DFT results

| Compound | Symmetry | Functional | Result |
|---|---|---|---|
| Y5InTe4 | I4/m, tetragonal | mTASK | density of states within about 0.2 eV of the Fermi energy 0.320 states/eV per atom |
| Zr2NbAg | P4/mmm, tetragonal | r²SCAN | density of states within about 0.2 eV of the Fermi energy 0.997 states/eV per atom; mean magnitude of the group velocity on the Fermi surface 3.524 10⁵ m/s |
| Zr2SSe3 | Pmn21 | HSE06+D3 | theoretical minimum vertical band gap 1.251 eV |
| BaPb2SrO4 | Cmmm, orthorhombic | HSE | ΔHf -1.75 eV atom⁻¹ |